We ran LAK on r²SCAN geometries on 4H-SiC (P63mc) with N on 6.25% of the Si sites (3.0×10²¹ cm⁻³) (periodic array of neutral dopants, site beside 4 C (quasi-cubic), at the undoped r2SCAN lattice, site symmetry m, no spin-orbit coupling) (remark: not checked against measurements; another form is close in energy, and other methods may prefer it) and found that its calculated HOMO–LUMO gap of the doped supercell over the sampled k-points is 0.260 eV.

When monoclinic P21/c HfO$_2$ co-doped with Si (6.25%) and Ce (6.25%) on the cation sublattice (stress-free, one quasi-random Hf28Si2Ce2O64 cell) is calculated with HSE06 hybrid DFT, the average low-frequency dielectric constant at constant strain is 17.8, the minimum principal value of the static relative permittivity tensor at fixed strain is 15.5, the intermediate principal low-frequency dielectric constant at constant strain, ionic plus electronic is 17.9 and the largest principal static ε$_r$ at constant strain is 20.0.

When a full inhibitor layer of aniline (bound by aniline + OH* → C6H6N* + H2O) on non-crystalline RuO$_2$ skin on Ru(0001) carrying 3.8 OH groups per nm² (native oxide of ruthenium, modelled) (1.57 nm² cell, 3.8 molecules per nm²) is calculated with optB88-vdW//r²SCAN+rVV10 (remark: r2SCAN+rVV10 missed its lab check on layers' densities and losses; its electronic state is in doubt; one patch of a glass that a learned potential made; sensitive to the site; the layer with a gap isn't in its best packing), the reaction energy for refilling the vacancy left by the most weakly bound molecule is -0.78 eV.

We ran r²SCAN+rVV10 on the ligand transfer F* + SiCl3(CH3) → Cl* + SiFCl2(CH3), which hands Cl to the added Al atom (originally bonded to 5 F) on α-AlF3(01-12) with one added AlF3 unit (1.92 nm² cell) and found that its Cl-Al separation at the saddle point (bond formed in the reaction) is 2.31 angstrom, its Si-F separation at the saddle point (bond formed in the reaction) is 1.86 angstrom, its Si-Cl separation at the saddle point (bond broken in the reaction) is 2.35 angstrom, its F-Al separation at the saddle point (bond broken in the reaction) is 1.81 angstrom and its lower bound on the imaginary frequency of the first-order saddle point is 43 1/cm.

We ran B3LYP-D4/C-PCM with 12 explicit outer waters on [In(C$_4$H$_4$O$_6$)(OH)(H$_2$O)$_2$] in water (octahedral, singlet, ligand bound by 1 alcohol OH and 2 carboxyl O, protonated at alcohol O and coordinated alcohol O; ligand, in any protonation state: L-tartrate) and found that its average distance from indium to the coordinated carboxyl oxygen is 2.214 angstrom, its mean bond length from In to the ligand's alcohol OH is 2.223 Å, its average In–O(hydroxide) bond length is 2.092 angstrom, its d$_{avg}$(In–OH₂) is 2.207 angstrom, its number of solute–H···OH₂ hydrogen bonds to the outer waters is 5 and its n$_{HB}$ accepted from outer-shell waters is 4.

We ran HSE06 on r²SCAN+rVV10 geometries on (Mg, Si) co-doped layered hexagonal AlN with 16.7% Mg and 16.7% Si on the cation sites, layers held flat (stress-free, one quasi-random Al32Mg8Si8N48 cell) (remark: not checked against measurements) and found that its total energy difference with respect to the wurtzite phase is 240.4 meV per formula unit.

When the etch step (*O)SnF3 + HF(g) + H2O(g) → *OH + H2O(g) + SnF4(g) (HF breaking the last Sn-O back bond, with H2O as the proton's relay; once the site has reacted with 2 HF; Sn in place of the reacting Si atom; the site also has a dative bond to *OH) on α-cristobalite SiO$_2$(101) surface with 4.9 single silanols/nm² (1.63 nm² cell) is calculated with rev-vdW-DF2//r²SCAN+rVV10 (remark: r2SCAN+rVV10 missed its lab check on barriers; a barrierless path may exist; a higher saddle may lie on the way; other bonds change too; the saddle covers only a later part of the step; the saddle covers only part of the step), the reverse barrier from the adsorbed products is 0.54 eV.

When Pd at the Hf position in monoclinic hafnium(IV) oxide (charge -2, atom: O with 3 Hf at 2.03 to 2.15 Å, 3.1 Å from the defect) is calculated with r2SCAN meta-GGA, the ground-state Bader charge of O is -1.30 e and the defect-induced change in the Bader charge on oxygen is 0.05 e.

When the gas-phase reaction ZnFCl → ZnF + Cl is calculated with a collision-limit estimate on ωB97M-V//PBE0-D3(BJ) (remark: not checked against measurements), the maximum possible log10 k∞ at 200 °C, k∞ in s⁻¹ is -30.7, the maximum possible log10 k∞ at 300 °C, k∞ in s⁻¹ is -22.5 and the maximum possible log10 k∞ at 400 °C, k∞ in s⁻¹ is -16.7.

We ran scalar-relativistic r²SCAN on a free pair of neutral potassium and rhodium atoms (lowest electronic state found, classical scattering by the repulsive part of the potential, Rh striking K at rest, by laboratory energy) (remark: not checked against measurements) and found that its nuclear stopping power per unit atomic number density at 363 eV is 551 eV Å², its nuclear stopping power per unit atomic number density at 1090 eV is 1040 eV Å², its nuclear stopping power per unit atomic number density at 3632 eV is 1900 eV Å² and its nuclear stopping power per unit atomic number density at 10896 eV is 2810 eV Å².

We ran r²SCAN+rVV10 on one Ca atom on free-standing monolayer 1H-WS2 with two neighbouring empty S columns (where it lands) (remark: this method missed its lab check) and found that its atom–sheet distance, measured from the sheet's mid-plane is 2.54 angstrom.

When wurtzite AlN with 16.7% Mg and 16.7% Ti on the cation sublattice ((0001) film at -2% biaxial strain, one quasi-random Al32Mg8Ti8N48 cell) is calculated with r2SCAN meta-GGA (remark: not checked against measurements), the static dielectric tensor component ε$_{11}$ = ε$_{22}$ at constant strain (3 ∥ c) is 9.10 and the ε$_{33}$^S (static) is 10.92.

We ran r2SCAN meta-GGA on a S–N defect pair (S$_{Ge}$–N$_{Ge}$) in diamond-cubic germanium (at the measured lattice, charge +1, atom: Ge with 1 N at 1.94 Å and 3 Ge at 2.45 to 2.52 Å, 1.9 Å from the defect) and found that its ground-state Bader charge of Ge is 0.51 e and its defect-induced change in the Bader charge on germanium is 0.51 e.

When the surface dissociation step SiCl$_2$I* + * → SiCl$_2$* + I* on Co/Si-terminated CoSi(100) is calculated with harmonic transition-state theory on RPBE//rev-vdW-DF2, the decadic logarithm of the forward rate coefficient in s⁻¹ at 200 °C is 10.8, the decadic logarithm of the forward rate coefficient in s⁻¹ at 300 °C is 11.3, the decadic logarithm of the forward rate coefficient in s⁻¹ at 400 °C is 11.7 and the log10(k$_{rev}$/s⁻¹) at 300 °C, per site at unit coverages is 13.1.

When an O vacancy (charge +2) in amorphous ternary oxide containing gallium and zinc in a mole ratio of 2 to 1 is calculated with r2SCAN meta-GGA (remark: not checked against measurements; a learned potential made the glass; without the cell's charged background, about 0.2 eV higher per unit of positive charge; with the core hole its sign may differ; some sites include a lasting rearrangement of the glass), the initial-state O 1s binding energy shift (averaged over O atoms within 4 Å of the defect, relative to the same atoms in the defect-free structure, mean of 6 sites) is 0.24 eV, the initial-state O 1s BE shift (avg. over O within 4 Å of the defect vs. same atoms without it, min. of 6 sites) is 0.08 eV and the initial-state chemical shift of the O 1s binding energy (average for neighbouring O atoms up to 4 Å from the defect, relative to their own defect-free values, upper end of the range over 6 sites) is 0.44 eV.

When gaseous GaCl(OH)2 (name: chlorodihydroxogallium) is calculated with ωB97X-D3(BJ), the Hirshfeld charge on Ga is 0.64 e, the Hirshfeld charge on Cl is -0.22 e and the Hirshfeld charge per hydroxo ligand is -0.21 e.